Simulation summary

initially bare anatase TiO2(001), after adsorbing 10.9 HCl per nm², removal of one surface atom as TiCl4(g), 1.28 nm² cell
functional: HSE06//r2SCAN+rVV10
remark: not checked against measurements; a rebuilt layer, which a real surface needn't reach; an upper bound; the starting surface has a lower form
ΔE_removal at the most favorable site found, with any ligands drawn from the surface: 0.28 eV

Cl-exchanged Ge(100)-(2×1):H (one H per dimer atom) with 3.1 H per nm² converted to Cl, removal of one surface atom as GeCl(g), 1.28 nm^2 surface supercell
functional: HSE06//r2SCAN+rVV10
remark: not checked against measurements; an upper bound
ΔE_removal at the most favorable site found, with any ligands drawn from the surface: 4.83 eV